RuOF4* → RuF4* + O* on Ru(0001) precovered with 5.9 CH3/nm² (slab area 1.02 × 10⁻¹⁴ cm² per cell) was studied in rev-vdW-DF2, where its Ru-O distance in the transition state (breaking bond) equals 2.68 Å, its magnitude of the transition state's imaginary frequency (rigid slab) equals 42 cm-1, its net Bader charge on the adsorbate in the transition state equals -2.00 e and its zero-point correction to the forward barrier equals -0.02 eV. Ge diffusion by exchange with a vacancy in intermetallic Ni2Al3 (space group P-3m1) (from substitutional Ge on the Ni sublattice plus an Ni vacancy, the most stable pair having Ge on an Al site) was studied in PBEsol on r2SCAN geometries (remark: not checked against measurements; an upper bound; activation energies built on it missed their lab check), where its migration barrier (within the (001) plane) equals 2.74 eV, its upper bound on the migration barrier (in all three dimensions) equals 2.96 eV and its top of the highest hop in which the guest moves (above the lowest guest-vacancy pair) equals 1.85 eV. the aqueous cleavage of the Hf-O bond of HfF3-OHf(OH)3 (a cluster model of HfO2) by HCl (3 further explicit waters, etchant at 1 mol/L, its parts already together, a path on which the metal first binds the new group) was studied in ωB97M-V/SMD//B3LYP-D4 (remark: this method missed its lab check; the metal has fewer neighbors than in many solids, so may react far more easily than its film; the metal may hold too few waters; ωB97M-V's barriers on metals are below measured ones; forms with a further bridge, which can be much lower, were left out), where its Gibbs energy barrier at 25 °C (largest rise from the reactants or any minimum reached first) equals 65.8 kJ/mol and its log10 of the Eyring rate per bond in s⁻¹ (25 °C, 1 mol/L of preassociated etchant) equals 1.3. Within PBEsol, the band of the symmetric C-H stretch of CH3 bonded to Si (3 modes per cell) at the reacting site after the step S-H* + SiMe3(NMe2) → S-SiMe3* + HNMe2 on H2S/zb-ZnS(110) (one molecule per top-layer Zn, 1/3 dissociated into SH and H) (computational cell 1.2 nm² in area) (remark: not checked against measurements; the product may have lower forms; rough, from few k-points) is found to have an infrared intensity (per cell, summed over both in-plane directions) of 4.1 km/mol. Within ωB97M-V/SMD//B3LYP-D4, the first transition state in the aqueous cleavage of the Zr-O bond of ZrF3-OSi(OH)3 (a cluster model of a silicate of Zr) by HF with H3O⁺ (3 further explicit waters, etchant at 1 mol/L, its parts already together, a path on which the metal first binds the new group; at this point: Zr-F forms) is found to have a Zr-O Wiberg bond order (bond to the leaving group) of 0.80, an intrinsic atomic orbital charge on the central Zr of 1.87 e, an intrinsic atomic orbital charge on the leaving O of -0.93 e and a Zr-F Wiberg bond order (forming bond) of 0.10. Within r2SCAN on r2SCAN+rVV10 geometries, an N atom (in C12H33HfN4; bonded to 2 C and Hf, and to Hf of the surface) of reacted Hf(NEtMe)4 (turned into C12H33HfN4 (with H from the slab, on Hf and O)) on hydroxylated m-HfO2(-111) surface with terminal OH, bridging OH and H2O coverages of 2.3, 2.3 and 2.3 nm⁻² (coverage = 0.76/nm2) (remark: other products may be lower) is found to have a Bader charge of N (ground state) of -1.26 e, a Bader charge of N (with the core hole, counting its charge) of -1.19 e and an adsorbate's gain of Bader electrons with the core hole (which overstates the charge transfer) of 0.18. Within RPBE, B diffusion along the Σ5 (210)[001] symmetric tilt grain boundary in fcc Cu (remark: the same calculation in r2SCAN missed its lab check; may depend on the cell's width) is found to have a migration barrier of the interstitial B (along [1-20]) of 1.20 eV. the gas-phase protolysis Nb((CH3)3CN)(N(CH3)2)3 + CH3CH(CH3)OH → Nb(CH3CH(CH3)O)((CH3)3CN)(N(CH3)2)2 + HN(CH3)2 was studied in r2SCAN-D4//ωB97X-D3(BJ) (remark: the same calculation in ωB97M-V missed its lab check on transition metals' reaction enthalpies), where its reaction enthalpy at 298 K equals -64.7 kJ/mol. Within r2SCAN, interstitial F at the coincidence interface of RuAl(110) with Ti-terminated TiN(111) (1.64 nm² of interface per solute atom, surface cell ratio 13:21, relative rotation 11.3°, residual TiN strain 1.7% / -1.2%) (remark: this method missed its lab check; an idealized interface, with no sites tried inside the TiN; the conductor would break within itself first) is found to have a Rice-Wang change in the work of separation per solute atom (negative if embrittling) (solute on the RuAl fracture surface) of -1.29 eV. A surface Zn atom (bonded to 3 O, and to I of the adsorbate; 1.2 Å below the adsorbate-free surface's top heavy atom; one of 2 alike) beside reacted SiH2I2 (split into SiH2 (on O) and 2 × I (on Zn)) on hydroxylated wurtzite ZnO(0001) (5.6 bridging OH/nm²) (coverage = 0.92/nm2) was studied in PBEsol ΔSCF on r2SCAN+rVV10 geometries (remark: its lab check passed, but had no case like this; the slab has an unscreened polarization field; the slab's own field lowers the top's lines by roughly 0.2 eV against the substrate's; its calibration, in a metal, may not carry over; other products may be lower), where its core-level Zn 2p3/2 binding energy (from the vacuum level of the adsorbate-free surface, calibrated to one measured line) equals 1024.40 eV. Within r2SCAN, a Zn atom (bonded to 5 O at 2.00 to 2.12 Å) in amorphous indium gallium zinc oxide with an atomic ratio of In:Ga:Zn = 3:2:1 (quenched structure 4, no defects) (remark: such values missed their lab check; a learned potential made the glass; the sign means little, as η is near 1) is found to have a quadrupole coupling C_Q of ⁶⁷Zn of 14.0 MHz and a field-gradient asymmetry η of 0.92. Si2H6* → 2 SiH3* on Si-terminated TaSi2(10-12) with 7.9 CH3O/nm² preadsorbed (slab area 1.53 × 10⁻¹⁴ cm² per cell) was studied in r2SCAN+rVV10//rev-vdW-DF2 (remark: the same calculation in rev-vdW-DF2 missed its lab check on clean surfaces' barriers; the layer has a lower arrangement that the search missed; the surface itself rearranges; counts from the reactant's rearranged layer; the top may be too high, as its layer is in a higher form than the reactant's; the search may have missed a lower arrangement of the layer; may include a further rebuilding of the surface; any barrier to entering the layer is left out), where its energy of the transition state relative to the gas-phase reactant equals 1.31 eV. A Cl_O center in copper oxide Cu2O (space group Pn-3m) (spin magnetic moments of 0 and 1 μB in charge states +1 and 0, respectively) was studied in DD-r2SCAN (remark: it has rearranged away from the named sites; one charge is never the lowest (negative U); one vibration describes it poorly; from an extrapolated curve; such values missed their lab check), where its Huang Rhys factor (charge 0, from the geometry of charge +1) equals 74. An O atom (bonded to 3 In and 1 Zn at 2.02 to 2.22 Å) in amorphous indium zinc oxide with an atomic In:Zn ratio of 2:1 (quenched structure 5, no defects) was studied in HSE06 on r2SCAN geometries (remark: such values missed their lab check; a learned potential made the glass; the sign means little, as η is near 1), where its quadrupole coupling C_Q of ¹⁷O equals 1.77 MHz. A Zn atom (bonded to 3 O and 1 H; to 4 O without the defect; 1.68 Å from the defect) at an O vacancy with one H 2.1 Å away (charge -1; as H on metal; the missing O was bonded to 1 Ga and 2 Zn; the metals nearest to the vacant site are Ga at 1.4 Å, Zn at 1.7 Å, Zn at 1.7 Å, Zn at 2.9 Å and Ga at 3.2 Å) in amorphous gallium zinc oxide with an atomic Ga:Zn ratio of 1:5 was studied in r2SCAN (remark: such values missed their lab check; a learned potential made the glass; metals trap two of the electrons, and in HSE06 such forms are almost never as stable as charge +1; the sign means little, as η is near 1), where its quadrupole coupling C_Q of ⁶⁷Zn equals -20.8 MHz and its field-gradient asymmetry η equals 0.98. stepped Mo(321) with one Mo atom at a depth of 4.0 Å replaced by H (H at the side of the vacancy, vacancy formation included) was studied in BEEF-vdW on rescaled rev-vdW-DF2 geometries (remark: the same calculation in rev-vdW-DF2 missed its lab check on pure metals), where its substitution energy (H taken from gaseous ½ H2, Mo returned to solid Mo) equals 2.72 eV.